{"compound": "CH3CH2CH2 adsorbed on Ru(10-15)", "method": "rev-vdW-DF2", "remark": "this method missed its lab check", "formation energy referenced to gas-phase CH4 and H2 [eV]": 0.96}
{"compound": "180° domain wall on (100) in ferroelectric orthorhombic Pca2_1 Hf0.5Zr0.5O2 with N substituted for O at the wall", "system": "tetragonal displacement pattern kept, polar layers unshifted, cations ordered on alternate (001) planes, -1 charge state, defect at (x, y, z) = (0.25, 0.75, 0.25) of the nonpolar parent cell, 3-fold O site, areal defect density 1/(51 Å²) on the wall", "method": "r2SCAN+rVV10", "remark": "not checked against measurements; uncorrected for its images' field, which can attract the wall", "absolute energy difference between the two domains [eV]": 0.040}
{"compound": "InGaZnO4 (amorphous, quench rate = 270 K/ps)", "system": "O atom (bonded to 2 In and 1 Ga; 3.78 Å from the defect) at an O vacancy holding one H (charge +1; as H on metal; the missing O was bonded to 2 In and 1 Ga; nearest metals Ga at 1.9 Å, In at 2.1 Å, In at 2.5 Å, Ga at 3.5 Å and In at 3.5 Å)", "method": "r2SCAN", "remark": "not checked against measurements; a learned potential made the glass; without the cell's charged background, about 0.2 eV higher per unit of positive charge; with the core hole its sign may differ", "initial-state O 1s core-level shift (CLS) from the mean O binding energy in the defect-free film [eV]": 0.00, "O 1s binding energy shift without final-state effects, relative to the same atom in the absence of the defect [eV]": 0.07}
{"compound": "CH3CH2CH3 on Ni/Si-terminated NiSi(111)", "method": "optB88-vdW//rev-vdW-DF2", "remark": "the same calculation in rev-vdW-DF2 missed its lab check on binding energies", "Gibbs adsorption energy within the harmonic approximation at 200 °C and 10 Pa [eV]": 0.65, "Gibbs adsorption energy within the harmonic approximation at 300 °C and 10 Pa [eV]": 0.86, "Gibbs adsorption energy within the harmonic approximation at 400 °C and 10 Pa [eV]": 1.07}
{"compound": "non-crystalline In-Ga oxide of metal composition In:Ga = 1:2", "system": "In atom (with a share of the trapped electrons; neighbours O at 2.13, 2.21, 2.27 and 2.57 Å; nearest metal In at 3.15 Å; 2.41 Å from the defect) at interstitial H (charge -1; as a hydroxyl; nearest metals In at 2.4 Å, In at 2.7 Å, In at 2.7 Å, In at 2.8 Å and In at 3.0 Å)", "method": "LAK ΔSCF on r2SCAN geometries", "remark": "not checked against measurements; a learned potential made the glass; it may ionize in a larger cell; metals trap two of the electrons, and in HSE06 such forms are almost never as stable as charge +1; includes a lasting rearrangement of the glass; without the cell's charged background, about 0.2 eV higher per unit of positive charge", "In 3d chemical shift in binding energy, referenced to the average of all In sites in the defect-free film [eV]": -0.97}
{"compound": "non-crystalline Ga-Zn oxide of metal composition Ga:Zn = 5:1", "system": "Zn atom (bonded to 5 O; to 4 O without the defect; 3.48 Å from the defect) at interstitial H (charge -1; as a hydroxyl; nearest metals Ga at 2.5 Å, Ga at 2.6 Å, Ga at 2.6 Å, Ga at 2.7 Å and Ga at 2.8 Å)", "method": "LAK on r2SCAN geometries", "remark": "such values missed their lab check; a learned potential made the glass; metals trap two of the electrons, and in HSE06 such forms are almost never as stable as charge +1", "C_Q(⁶⁷Zn) [MHz]": 15.4}
{"compound": "ordered Hf0.5Zr0.5O2", "space_group": "Pc", "system": "Al_Hf-v_O complex, polar orthorhombic phase, Hf and Zr in alternate (001) planes, charge 0, spin 1/2, on the O site with 2 Hf and 2 Zr at a mean 2.19 Å, about C1 symmetry, nucleus: Zr with 6 O at 2.04 to 2.28 Å, 3.45 Å from the atom with the most spin", "method": "PBEsol on HSE06 geometries", "spin-up minus spin-down electron count in the atom's Voronoi cell [electrons]": 0.158}
{"compound": "gas-phase AsO2⁺ production via e⁻ + AsO2(OH) → AsO2⁺ + OH + 2e⁻", "method": "CCSD(T)//ωB97X-D3(BJ)", "remark": "not checked against measurements", "thermochemical onset at 0 K [eV]": 13.94}
{"compound": "organosilicate glass (SiCOH) with two methyl groups to three Si (modelled as Si27C18O45H54)", "system": "reaction Si-CH3 + CH3OH → Si-OCH3 + CH4 of one molecule with one Si-CH3 bond, at one 1.85 Å bond picked as typical, with the attacked Si bonded to 3 O and 1 C, and the leaving C to 3 H and 1 Si at angles of 111°, 111° and 111° to the bond", "method": "PBE0-D3(BJ) on r2SCAN+rVV10 geometries", "remark": "not checked against measurements; the glass is a bond-switching model", "energy of the molecular precursor state relative to the gas-phase molecule plus the empty glass [eV]": -0.40}
{"compound": "gaseous Zr(NH2)2(NMe2)", "system": "name: diamido(dimethylamido)zirconium", "method": "binary-encounter-Bethe (BEB) theory on Hartree-Fock orbitals with an ωB97M-V threshold", "remark": "not checked against measurements; Hartree-Fock's electronic state may differ from DFT's", "total electron-impact ionization cross section at 50 eV [Å²]": 17.2, "total electron-impact ionization cross section at 70 eV [Å²]": 18.1, "total electron-impact ionization cross section at 100 eV [Å²]": 17.6, "total electron-impact ionization cross section at 200 eV [Å²]": 14.0, "total electron-impact ionization cross section at 500 eV [Å²]": 8.22, "total electron-impact ionization cross section at 1000 eV [Å²]": 4.99}
{"compound": "reaction CH3* → CH2* + H* on Al-terminated RuAl(100) precovered with 5.6 CH3 per nm²", "system": "slab cell with a surface area of 1.07 nm²", "method": "harmonic transition-state theory on optB88-vdW//rev-vdW-DF2", "remark": "the same calculation in rev-vdW-DF2 missed its lab check on clean surfaces' barriers", "log10 of the site-normalized backward rate constant in s⁻¹ at unit coverages, 300 °C": 4.2}
{"compound": "CH2C adsorbed on the Si-terminated Mo5Si3(110) surface", "method": "RPBE//rev-vdW-DF2", "remark": "the same calculation in rev-vdW-DF2 missed its lab check", "formation energy referenced to gas-phase CH4 and H2 [eV]": 2.55}
{"compound": "HfBe5", "space_group": "P6/mmm", "system": "r2SCAN structure", "method": "LAK", "Sharvin conductance per unit area through the (0001) plane [×10¹⁵ S/m²]": 0.349, "Sharvin conductance per unit area through the (10-10) plane [×10¹⁵ S/m²]": 0.437, "Sharvin conductance per unit area through the (11-20) plane [×10¹⁵ S/m²]": 0.434, "Sharvin conductance per unit area through the (10-11) plane [×10¹⁵ S/m²]": 0.406}
{"compound": "SiH3(NMe2) adsorbed on hydroxylated monoclinic ZrO2(-111), with 4.5 bridging OH per nm²", "system": "adsorbed as the whole molecule, 0.75 per square nanometre", "method": "r2SCAN+rVV10", "remark": "a bond of the surface opens", "slab deformation energy [eV]": 2.08, "adsorbate deformation energy [eV]": 3.33, "interaction energy (E_int) of the distorted fragments, adsorbate and surface [eV]": -7.30, "nonlocal dispersion component of E_ads [eV]": -0.50}
{"compound": "NH2/NH-terminated amorphous Si3N4 (4.3 NH2/nm², 4.3 NH/nm²)", "system": "reaction N-H* + GeH4 → N-GeH3* + H2, 10 Pa gas pressure, 1.16 nm² cell", "method": "transition-state theory on ωB97M-V//r2SCAN+rVV10", "remark": "not checked against measurements; its edge-sharing tetrahedra may be unusually reactive; one patch of a glass that a learned potential made; the slab has a lower form", "log10(k_des/s⁻¹) of the gaseous product at 250 °C": 12.8}
{"compound": "gaseous (CF3)2CCH", "method": "ωB97M-V//ωB97X-D3(BJ)", "remark": "not checked against measurements", "adiabatic electron affinity (AEA) [eV]": 2.44}
{"compound": "tetragonal (P42/nmc) ZrO2 with Y on 12.5% of the cation sites and compensating vacancies on 3.12% of the O sites, with the dopants clustered on neighbouring sites", "system": "variable-cell relaxation to zero stress, Zr28Y4O62 supercell", "method": "LDA", "shortest lattice parameter of the pseudocubic cell [angstrom]": 5.064, "length of the middle pseudocubic axis [angstrom]": 5.066, "length of the longest pseudocubic cell edge [angstrom]": 5.092}
{"compound": "amorphous SiCN:H with a hydrogen content of 39 at.% (simulation cell Si36N22C28H54)", "system": "reaction Si-H + HF → Si-F + H2 of one molecule with one Si-H bond, mean of representative bonds, n = 3", "method": "r2SCAN on r2SCAN+rVV10 geometries", "remark": "barely checked against measurements; the glass is a bond-switching model; probably about 0.2 eV too low, to judge by coupled cluster on molecules", "energy of the activated complex relative to the free gas and the bare glass [eV]": 1.25, "reaction barrier measured from the molecule's most stable state beside the bond [eV]": 1.54}
{"compound": "the gas-phase reaction AlMe2I → AlMe2 + I", "method": "ωB97M-V//PBE0-D3(BJ)", "remark": "not checked against measurements", "DH_298 (bond dissociation enthalpy) [kJ mol⁻¹]": 360.7, "Gibbs free energy of reaction at 298 K and 1 bar [kJ mol⁻¹]": 325, "Gibbs free energy of reaction at 500 K and 1 bar [kJ mol⁻¹]": 299, "Gibbs free energy of reaction at 700 K and 1 bar [kJ mol⁻¹]": 274}
{"compound": "an O vacancy near the interface of amorphous Al2O3 on β-Ga2O3(-201)", "system": "1.4 Å into the amorphous Al2O3 from interface 1, total charge +1, reaction: H in the O vacancy → the vacancy + H on a nearby anion", "method": "HSE06 + transition-state theory with a kT/h prefactor", "remark": "one path at one site in one model; the products have a lower arrangement; not checked against measurements", "log10 of the ZPE-corrected reverse rate constant in s⁻¹ at 125 °C": 3.2, "log10 of the ZPE-corrected reverse rate constant in s⁻¹ at 400 °C": 7.4}
{"compound": "(110)-oriented GaAs with a clean surface", "system": "etch step (*AsF)(*F)GaF2 → the surface without it + GaF3(g) (GaF3 leaving; once the site has reacted with 3 F2), 1.35 nm² slab cell", "method": "r2SCAN+rVV10", "remark": "the saddle covers only part of the step", "q_TS(As) of the reacting atom (Bader) [e]": 0.13, "q_TS(F) of the reacting atom (Bader) [e]": -0.76}
{"compound": "Si–C bond cleavage by aqueous F⁻ in the low-k organosilicate cluster model Si(CH3)3-CH3", "system": "with 3 extra water molecules treated explicitly, 1 mol L⁻¹ etchant, direct pathway involving no adduct", "method": "ωB97M-V/SMD//B3LYP-D4", "remark": "this method missed its lab check; B3LYP-D4 and ωB97M-V disagree, so the saddle may be misplaced", "electronic part (gas phase) of the Gibbs activation barrier at 25 °C [kJ mol⁻¹]": 78.4, "ΔΔG‡_solv (continuum model, 25 °C) [kJ mol⁻¹]": 57.4, "zero-point energy contribution to the Gibbs free energy of activation at 25 °C [kJ mol⁻¹]": 0.1, "thermal enthalpy contribution to the Gibbs free energy of activation at 25 °C [kJ mol⁻¹]": -2.6, "entropic barrier −TΔS‡ at 25 °C [kJ mol⁻¹]": 60.3}
{"compound": "dimerized Si(100)-(2×1) surface saturated with one H atom per dimer atom", "system": "reaction [C4H9O3P]H* + MoCl5 → [C4H9O3P]MoCl4* + HCl at a full inhibitor layer of butylphosphonic acid (bound by BuPO3H2 + H* → PC4H10O3* + H2; 5.1 per nm²), 10 Pa gas pressure, 1.18 nm² cell", "method": "transition-state theory on rev-vdW-DF2//r2SCAN+rVV10", "remark": "not checked against measurements; a chelated product may be lower; from a constrained structure, not a true saddle; its electronic state is in doubt; the separated products may be too high; the true top may be higher; with estimated vibrations", "log10(net TOF / s⁻¹) at 250 °C, without competing reactions": -20.5, "log10(net TOF / s⁻¹) at 400 °C, without competing reactions": -15.9, "log10(net TOF / s⁻¹) at 550 °C, without competing reactions": -13.0}
{"compound": "reaction CH3C(CH)(CH3)NH2* + O* → CH3C(C)(CH3)NH2* + OH* on the Mo(110) surface", "method": "harmonic transition-state theory on rev-vdW-DF2", "remark": "this method missed its lab check on barriers", "log10(k_f/s⁻¹) at 200 °C, per site at unit coverages": 0.5, "log10(k_f/s⁻¹) at 300 °C, per site at unit coverages": 2.7, "log10(k_f/s⁻¹) at 400 °C, per site at unit coverages": 4.3, "log10 of the site-normalized backward rate constant in s⁻¹ at unit coverages, 300 °C": 7.9}
{"compound": "clean (110)-oriented NiAl surface", "system": "C atom (bonded to 3 H and C) of intact adsorbed acetic acid, adsorbate coverage of 1.08 per nm²", "method": "r2SCAN+rVV10", "remark": "at best metastable, as a reacted form is lower", "d_C-H [angstrom]": 1.09, "C–C bond length [angstrom]": 1.49, "Δz above the uppermost heavy atom of the adsorbate-free surface [angstrom]": 4.5}
{"compound": "Rh3Bi2S2", "space_group": "C2/m", "system": "r2SCAN-relaxed structure, c < b < a", "method": "LAK + Boltzmann transport with a constant mean free path", "remark": "not checked against measurements", "three-axis average of the transverse orbital MR at a field-mean free path product of 100 T nm [%]": 1.3, "three-axis average of the transverse orbital MR at a field-mean free path product of 1000 T nm [%]": 44, "longitudinal orbital magnetoresistance Δρ/ρ at Bℓ = 100 T nm, averaged over three axes [%]": 0.48, "longitudinal orbital magnetoresistance Δρ/ρ at Bℓ = 1000 T nm, averaged over three axes [%]": 12}
{"compound": "tetragonal (P42/nmc) ZrO2 with Ce on 6.25% of the cation sites", "system": "clamped to the polar phase's (111) plane at +3% biaxial strain, in its own lowest orientation, one quasi-random Zr30Ce2O64 cell", "method": "r2SCAN+rVV10", "remark": "the tetragonal cell is distorted, and is tetragonal only on average", "mean Ce charge state from Bader partitioning, positive for electron loss [e]": 2.42, "mean Zr charge state from Bader partitioning, positive for electron loss [e]": 2.69, "mean O charge state from Bader partitioning, positive for electron loss [e]": -1.34}
{"compound": "ordinary-density a-SiO2 constructed with a bond-switching algorithm", "system": "one triplet O2 molecule, at the minimum-energy site of one simulation cell, centre 2.81 Å from the closest atom of the guest-free glass, closest contact O···O = 2.87 Å", "method": "r2SCAN on r2SCAN+rVV10 geometries", "remark": "not checked against measurements; the glass is a bond-switching model; the search can miss sites where the gas takes an electron or reacts; a structure isn't fully relaxed", "E(host + dissolved gas) − E(host) − E(free gas) [eV]": -0.09}
{"compound": "V-substituted 2H-WSe2 (P63/mmc, 3.12% of W replaced, N_V = 5.0×10²⁰ cm⁻³)", "system": "bulk layered material, ordered neutral dopants, lattice constants fixed at pristine r2SCAN+rVV10 values, SOC neglected", "method": "r2SCAN on r2SCAN+rVV10 geometries", "remark": "not checked against measurements", "zone-folding-corrected Fermi velocity ratio v_F(doped)/v_F(undoped band)": 0.94, "retained spectral weight (unfolded band, Fermi surface) [%]": 75, "V contribution to the band at the Fermi level [%]": 13, "site-projected band weight at the Fermi surface (replaced atom, before doping) [%]": 2.3}
{"compound": "gas-phase reaction NbO(NEtMe)3 → NbO(NEtMe)2 + NEtMe", "method": "r2SCAN-D4//PBE0-D3(BJ)", "remark": "not checked against measurements", "DH_298 (bond dissociation enthalpy) [kJ mol⁻¹]": 327.5}
{"compound": "rs-ZnO with 25 cation% Cd", "system": "stress-free, Zn36Cd12O48 SQS supercell, one configuration", "method": "r2SCAN", "remark": "not checked against measurements", "a lattice parameter [angstrom]": 4.392}
{"compound": "CH adlayer/HfSi(210) (Si-terminated, b < c < a)", "system": "slab cell with a surface area of 1.07 nm²", "method": "rev-vdW-DF2", "remark": "not checked against measurements", "ΔE_f per adsorbate at 11.2 nm^-2 vs. CH4(g) and H2(g), mean [eV]": 1.57}